Computed values

a C dangling bond (backed by three C) with added H near the interface of SiO2 on diamond(111), 0.9 Å into the diamond from interface 1 | HISS (remark: one site in one model; a lower structure may be missing; not checked against measurements) | passivation reaction energy (negative if exothermic) exchanging atoms with H2 molecules (Fermi level at mid-gap of diamond) -2.29 eV
trigonal Ni2Al3 (P-3m1), osmium substitutional on aluminum, the lowest of the inequivalent sites | PBEsol on r²SCAN geometries (remark: not checked against measurements) | heat of solution of osmium (references: bulk Os and bulk Al) 2.42 eV
N-doped ZnSe (F-43m, 3.4×10²⁰ cm⁻³, 1.56% of Se sites substituted), periodic array of neutral dopants, at the undoped r2SCAN lattice | r²SCAN (remark: not checked against measurements) | mean normal strain (εxx + εyy + εzz)/3 on freeing the cell -0.336 % | dopant lattice expansion coefficient β = (Δa/a)/N -9.78 Å³ | theoretical ΔEg from dopant-induced strain only 0.043 eV
the gas-phase insertion CoCl2 + SiCl2 → Co(SiCl3)Cl | PBE0-D3(BJ)//ωB97X-D3(BJ) (remark: the same calculation in ωB97M-V missed its lab check on transition metals' reaction enthalpies; a ground state's spin is unsure) | ΔH_rxn at 298 K -113.7 kJ/mol
amorphous indium gallium oxide with an atomic In:Ga ratio of 1:2, O atom (bonded to 3 In and 1 Ga at 1.95 to 2.24 Å), defect-free, quenched sample 3 | r²SCAN with semicore states (remark: such values missed their lab check; a learned potential made the glass; the sign means little, as η is near 1) | oxygen-17 quadrupolar coupling C_Q 1.19 MHz
orthorhombic Hf0.5Zr0.5O2 between TiN(111) electrodes with 5.6 more O per nm², Hf atom (bonded to 6 O at 2.01 to 2.31 Å and 1 F at 2.08 Å; bonded to the added F; 2.7 Å into the orthorhombic Hf0.5Zr0.5O2 from the electrode's outer plane that the polarization points towards) at F on O's site (3.8 Å into the orthorhombic Hf0.5Zr0.5O2 from the electrode's outer plane that the polarization points towards) in a stack | LAK ΔSCF on r²SCAN geometries (remark: atoms' shifts narrowly missed their lab check; one small model of the interface; the oxide has a head-to-head domain wall; a final state screened by an electron from the metal, up to 1 eV under the poorly screened one; the oxide's binding energies are probably too high) | Hf 4f binding energy relative to gas-phase HfF4 (solid referenced to the Fermi level, gas to the vacuum level) -8.06 eV
low-cristobalite SiO2(101) carrying 4.9 single (Q³) SiOH groups per 100 Å², reaction O-H* + LaCp3 → O-La(C5H5)2* + CpH (first ligand exchange), 1.63 nm² cell | transition-state theory on r²SCAN+rVV10 (remark: this method missed its lab check on barriers; the products lie above the transition state) | log10(kf/s⁻¹) at 100 °C starting from the adsorbed pre-reaction complex 4.5 | log10(kf/s⁻¹) at 200 °C starting from the adsorbed pre-reaction complex 6.2 | log10(kf/s⁻¹) at 300 °C starting from the adsorbed pre-reaction complex 7.3 | log10(kf/s⁻¹) at 400 °C starting from the adsorbed pre-reaction complex 8.1
hexagonal Ti2AlC (P63/mmc), magnesium diffusing interstitially | optB86b-vdW on r²SCAN geometries (remark: not checked against measurements) | Em in the (001) plane 0.19 eV | upper bound on the migration barrier for three-dimensional diffusion 7.19 eV | transition-state solution energy of Mg, highest saddle, vs. elemental bulk Mg 2.07 eV
Pca2_1 Hf0.5Zr0.5O2(111) ferroelectric capacitor with Pt(111) electrodes under short-circuit boundary conditions, 6 cation planes thick, ordered alloy, fcc Pt strained to fit the film, abrupt single-domain model, polarization counted from cubic fluorite, with 1/2 O added and 1/2 H added for each outermost cation at its top interface, polarized toward the top interface | RPBE on r²SCAN+rVV10 geometries (remark: the same calculation in HSE06 missed its lab check; an electrode reconstructed) | n-type Schottky barrier with polarisation pointing away from the interface 2.26 eV | EC − EF at the interface that the polarisation points towards 2.49 eV | Φp (P pointing away from the interface) 1.88 eV | hole barrier Φh at the interface with positive bound polarization charge 1.64 eV
bare rutile TiO2(110), ordered monolayer of the carboxylic acid C19H38O2 (R-COOH → RCOO* + H*, R = octadecyl, H* on a surface anion) | optB88-vdW on rev-vdW-DF2 geometries (remark: not checked against measurements; sensitive to the slab's thickness; a small difference, which magnifies errors; at one density or more, not every molecule is bonded to the surface; at one density or more, protons moved, so the layer isn't quite the equation's product) | differential reaction energy per molecule from 3.49 to 5.23 molecules/nm² (negative = favorable) -3.1 eV
a-In–Ga–Zn–O with cation ratio In:Ga:Zn = 2:1:3, O atom (bonded to 1 In and 3 Zn; 3.81 Å from the defect) at an O vacancy holding one H (charge +1; as H on metal; the missing O was bonded to 2 In and 2 Zn; nearest metals Zn at 1.8 Å, In at 2.0 Å, In at 2.5 Å, Zn at 2.7 Å and In at 3.5 Å) | LAK on r²SCAN geometries (remark: such values missed their lab check; a learned potential made the glass) | oxygen-17 quadrupolar coupling C_Q 2.77 MHz
clean (10-10) surface of AlN, N atom (in C2H6N; bonded to 2 C, and to Al of the surface) of reacted SiH(NMe2)3 (split into C4H13N2Si (on Al and N) and C2H6N (on Al)), coverage 1.08 per nm² | r²SCAN ΔSCF on r²SCAN+rVV10 geometries (remark: not checked against measurements; other products may be lower) | initial-state contribution to ΔEB(N 1s), referenced to the N site with one Si and 2 C neighbors in HSi[N(CH3)2]3(g) 0.12 eV